With r2SCAN+rVV10 with HSE06 band edges, we obtain for MoSSe monolayer (Se side down) contacted by Au (111) (remark: this method failed a lab check: a barrier's change between two contacts, against spectra) an electron barrier of 0.924 eV and a hole barrier of 1.023 eV.
Calculations on a hexagonal perovskite Ba₅Ta₄O₁₅ (0001)/cubic Ar (111) stack with r2SCAN+rVV10 yield a work of separation of 0.16 J/m², a shortest distance across of 3.28 Å and an interface dipole of 0.12 eV.
Calculations on a film of cubic TmMg (110) on cubic GaSb (110) with r2SCAN+rVV10 with HSE06 band edges (remark: this method failed a lab check: a barrier's change between two metals on one substrate; 4f levels left out) yield an electron barrier of 0.37 eV and a hole barrier of 0.25 eV.
With r²SCAN, we obtain for Ta₀.₉Er₀.₁O₂.₄/GaN (remark: a learned potential made the glass) an insulator density of 7.210 g/cm³ and an insulator's optical permittivity of 3.895.
With r2SCAN+rVV10 with HSE06 band edges, we obtain for Fm-3m HfO2(110) on Pcca BiGaO3(001) a valence offset (film less substrate) of -0.48 eV and a conduction offset (film less substrate) of 2.01 eV.
With r²SCAN, we obtain for a film of OsO₂ on GaN (0001̄) an interface energy of -1.04 J/m².
With r2SCAN+rVV10, we obtain for a monoclinic AlGa₃N₄ (010) [wurtzite (11-20)]/orthorhombic Y₃TaO₇ (010) stack a work of separation of 1.41 J/m², a shortest distance across of 1.74 Å and an interface dipole of -0.03 eV.
With r2SCAN+rVV10 with HSE06 band edges, we obtain for a film of hexagonal Hf (101̄0) on cubic Lu₂Ti₂O₇ (100) (remark: this method failed a lab check: a barrier's change between two metals on one substrate) an electron barrier of 0.39 eV and a hole barrier of 3.88 eV.